Computed values

At the PET-MAD, on structures that it relaxed and DFT didn't level, LaIrGe₂(110) surface in No. 63 (remark: on (110), nearest to Ge and La) shows an energy of CH4's fragments side by side by a learned potential, which relaxed the structures of 0.26 eV. At the hybrid DFT (HSE06) level, NaVMoO₆ in No. 11 shows a theoretical least direct gap of 4.25 eV. At the r²SCAN+rVV10 level, KAgBr₂ in No. 156 shows a net magnetic moment of 0.00 μB per atom. At the DFT (r2SCAN) level, CaCuN in No. 123 shows a net magnetic moment of 0.00 μB per atom. At the r²SCAN+rVV10 level, K₃Ir₄Ge₄ in No. 217 shows a density of 8.63 g/cm³, an energy above competing phases of 114 meV/atom, a cohesive energy of 4.72 eV/atom and a states at Fermi level of 0.59 per eV per atom. According to r²SCAN+rVV10, KZnP in No. 194 has a formation energy of -0.58 eV per atom. According to r²SCAN+rVV10, LiB in R-3m has a net magnetic moment of 0.00 μB per atom. At the r²SCAN (Freysoldt) level, silicon-doped AlGaN alloy (81% Al, doping level 10^19.1 cm^-3, growth conditions T = 1050 °C and Δμ(N) = −0.1 eV) (remark: the most electrons that any dose of the donor gives) shows a log10 of the doping limit per cm³ of 16.59.